gaseous B(SiMe3)Cl2, name: dichloro(trimethylsilyl)borane by binary-encounter-Bethe (BEB) theory on G0W0 levels//ωB97X-D3(BJ) (remark: not checked against measurements) → electron energy at the peak of the ionization cross section 68 eV
formation of CHOH* and O* from HCOOH* on the Ru(0001) slab with Cp preadsorbed at a surface density of 1.3 nm⁻², slab area 1.59 × 10⁻¹⁴ cm² per cell by RPBE//rev-vdW-DF2 (remark: an adsorbed state may be short-lived) → reverse activation barrier from the separately adsorbed products 1.11 eV
amorphous In-Ga-Zn-O (In:Ga:Zn = 4:2:3), In atom (neighbours O at 2.07, 2.12, 2.19, 2.26 and 2.37 Å; H at 2.06 Å; nearest metal Ga at 3.16 Å; 2.06 Å from the defect) at an O vacancy with one H 2.8 Å away (charge 0; as H on metal; the missing O was bonded to 2 In and 1 Ga; the metals nearest to the vacant site are Ga at 1.8 Å, Ga at 2.3 Å, In at 2.4 Å, Zn at 2.5 Å and In at 2.9 Å) by HSE06 on r2SCAN geometries (remark: not checked against measurements; a learned potential made the glass; it may ionize in a larger cell; this method's Ga and In couplings were 30 to 70% too small in two measured radicals; the isotropic part lacks core polarization; this form is never the stable one in HSE06) → isotropic ¹¹⁵In hyperfine coupling 130 MHz, principal ¹¹⁵In hyperfine value (smallest in size) 119 MHz, principal ¹¹⁵In hyperfine value (middle in size) 120 MHz, principal ¹¹⁵In hyperfine value (largest in size) 152 MHz
cubic cobalt disilicide (space group Fm-3m, #225), In on Si's site near Si on Co's site by PBEsol + defect scattering theory (remark: not checked against measurements) → residual resistivity in the dilute limit 8.23 μΩ cm per at.%
monoclinic hafnium oxide (space group P21/c, #14), scandium-zirconium pair (Sc_Hf–Zr_Hf), charge 0, spin 1/2, about C1 symmetry, nucleus: Hf with 7 O at 2.04 to 2.23 Å, 2.23 Å from the atom with the most spin by HSE06 (remark: the isotropic part lacks core polarization) → principal ¹⁷⁷Hf hyperfine value (smallest in size) -13.2 MHz, principal ¹⁷⁷Hf hyperfine value (middle in size) -14.0 MHz, principal ¹⁷⁷Hf hyperfine value (largest in size) -15.6 MHz
corundum (alumina), zinc replacing aluminum, total spin moment of 1 μB in the 0 charge state and 0 μB in the -1 charge state by HISS (remark: such values missed their lab check) → relaxation energy (charge 0, from the geometry of charge -1) 1.14 eV, Huang Rhys factor (charge 0, from the geometry of charge -1) 17, effective phonon energy (charge 0, along the 0/-1 configuration coordinate) 55 meV, relaxation energy (charge -1, from the geometry of charge 0) 1.57 eV, Huang Rhys factor (charge -1, from the geometry of charge 0) 23, effective phonon energy (charge -1, along the 0/-1 configuration coordinate) 62 meV
reaction Ru(dmbd)(CO)3(g) + AlH(CH3)2(g) → RuAl(s) + 25/14 CHCCCH(g) + 3 CO(g) + 5 H2(g) + 6/7 CH4(g), dmbd: 2,3-dimethylbutadiene by ωB97M(2) with measured sublimation enthalpies and rev-vdW-DF2's formation energy of the solid (remark: the same calculation in ωB97M-V missed its lab check) → reaction enthalpy at 298 K 8.74 eV
C_Si near the SiO2/4H-SiC heterointerface, model 3 with both polar faces, 3.2 Å into the 4H-SiC from interface 1, the Si face, (0001), of 4H-SiC against SiO2, at a site bonded to 4 C, Fermi level at the VBM of 4H-SiC, against graphite and Si by HISS (remark: one site in one model; not checked against measurements) → formation energy (charge +1) 4.19 eV, formation energy (charge 0) 4.52 eV, formation energy (charge -1) 7.80 eV
As atom with a dangling bond and two back bonds to Ga near the boundary between Al2O3 and As-terminated (001) GaAs, 0.7 Å into the GaAs from interface 1, the upper As-terminated (001) face of GaAs against Al2O3, total charge -1, reaction: As-H + H in a bond of the channel → bare As + H2 by HSE06 (remark: one path at one site in one model; the bonds that change differ from those named; the H2 is bound to the site; an end point may not be fully relaxed; the path dips below its end; not checked against measurements) → energy of the final state relative to the neutral dangling bond alone, H2 in the gas and an electron at the conduction edge of GaAs -0.47 eV
W(110)-(2×1)-O surface, 0.5 ML O in threefold hollows, band of the antisymmetric C-H stretch of CH3 bonded to Si (6 modes per cell) at the reacting site after the step SiMe3(NMe2) → SiMe3* + NMe2*, computational cell 1.1 nm² in area by PBEsol (remark: such values missed their lab check in r2SCAN+rVV10; the product may have lower forms) → harmonic wavenumber (intensity-weighted mean) 3031 cm-1
antipolar orthorhombic (Pbca) ZrO2 with Al on 6.25% of the cation sites and Ta on 6.25% of the cation sites, clamped to the polar phase's (001) plane at -2% biaxial strain, in its own lowest orientation, one quasi-random Zr28Al2Ta2O64 cell by HSE06 on r2SCAN+rVV10 geometries (remark: not checked against measurements) → calculated band gap (counting any defect levels) 5.09 eV
the reactant complex of the gas-phase ligand exchange GaH2(C2H5) + BH3 → GaH3 + BH2CH2CH3, singlet by PBE0-D3(BJ)//ωB97X-D3(BJ) (remark: not checked against measurements) → enthalpy at 298 K relative to the separated reactants -161.5 kJ/mol
HfO2/SiO2 on Si(110), Hf atom (bonded to 6 O at 1.98 to 2.28 Å; 3.4 Å from the defect's centre; 3.6 Å into the amorphous HfO2 from the SiO2/HfO2 interface nearest the channel's lower face) at an O vacancy (charge +2; 4.8 Å into the amorphous HfO2 from the SiO2/HfO2 interface nearest the channel's upper face) in a stack by HSE06 ΔSCF (remark: atoms' shifts narrowly missed their lab check; one small model of the interface; includes a wider rearrangement of the stack; without the defect, a final state kept from drawing electrons into an empty level; a final state kept from drawing electrons into an empty level; the frozen core made Hf's shifts 21% too large in test molecules) → core-level Hf 4f binding-energy shift (relative to the same atom without the defect) 0.82 eV
gaseous BH2(NEt2), name: (diethylamino)borane by binary-encounter-Bethe (BEB) theory on G0W0 levels//ωB97X-D3(BJ) (remark: not checked against measurements) → electron energy at the peak of the ionization cross section 74 eV
H loss from HCO* to give CO* and H* on the Si-terminated (210) facet of HfSi (axis convention b < c < a) by r2SCAN+rVV10//rev-vdW-DF2 (remark: not checked against measurements) → reaction energy (each species adsorbed separately) 0.24 eV
a-In-Ga-O (cation ratio In:Ga = 2:1), O atom (neighbours In at 2.11 Å (which has 6 O), In at 2.18 Å (4 O), In at 2.24 Å (5 O), In at 2.52 Å (7 O); 3.46 Å from the defect) at an O vacancy holding one H (charge -1; as H on metal; the missing O was bonded to 2 In and 2 Ga; nearest metals In at 1.6 Å, In at 2.0 Å, Ga at 2.2 Å, Ga at 3.0 Å and Ga at 3.3 Å) by r2SCAN ΔSCF (remark: not checked against measurements; a learned potential made the glass; it may ionize in a larger cell; metals trap two of the electrons, and in HSE06 such forms are almost never as stable as charge +1; includes a lasting rearrangement of the glass; without the cell's charged background, about 0.2 eV higher per unit of positive charge) → core-level O 1s binding-energy shift (relative to its element's mean in the defect-free film) -1.21 eV